DFT results

PdFeOTe (space group P4/nmm), (100) surface, 7.7 Å film by DFT (LDA) -> net magnetic moment 0.74 μB/atom
KV₂Br₂Cl₄ (space group C2, no. 5) by hybrid DFT (HSE06) -> net magnetic moment 0.56 μB/atom
FeTaTe3 (space group P21/m), sheet, 2 layers by rev-vdW-DF2 -> net magnetic moment 0.36 μB/atom
TlMnCl3 (space group Pnma) by optPBE-vdW -> net magnetic moment 1.00 μB/atom
AmCl₃ (space group P6₃/m, no. 176), (0001) facet, film 6.2 angstroms in thickness by LDA+U -> net magnetic moment 1.50 μB/atom
Y₃Co₂Ni (space group P4/mmm, no. 123) by DFT (LDA) -> net magnetic moment 0.18 μB/atom
TiCo3, (0001) film, about 8 Å thick, with Pt for the outermost Ti by PBEsol+SOC (remark: doubtful) -> net magnetic moment 0.93 μB/atom
PbMn₂O₆ (space group P3̄1m, no. 162), (112̄0) facet, film 4.9 angstroms in thickness by HSE12s (remark: not the ground state) -> net magnetic moment 0.44 μB/atom
CoNiCu₄ (space group R3̄m, no. 166), (112̄0) facet, film 3.8 angstroms in thickness by DFT (r2SCAN) -> net magnetic moment 0.44 μB/atom
hexagonal Gd₂O₂S by DFT (r2SCAN) -> net magnetic moment 2.80 μB/atom
NiNbO4 (space group C2/m), (001) surface, 12.2 Å film by DFT-PBEsol -> net magnetic moment 0.10 μB/atom
Ti3In, (10-10) film, about 10 Å thick, with Sn for the outermost In by DFT-PBEsol -> net magnetic moment 0.14 μB/atom
Nb5Cr4Fe (space group P4/mmm), (101) surface, 12.0 Å film by MGGAC -> net magnetic moment 0.60 μB/atom
Mg3Sc4Rh (space group P4/mmm), (110) surface, 11.5 Å film by hybrid DFT (HSE06) (remark: doubtful) -> net magnetic moment 0.13 μB/atom
Zr₂TiVTe₈ (space group C2/m, no. 12) by r²SCAN+D3(BJ) -> net magnetic moment 0.12 μB/atom
Pt₆Ni₅Si (space group Cmmm, no. 65) by r²SCAN+rVV10 -> net magnetic moment 0.46 μB/atom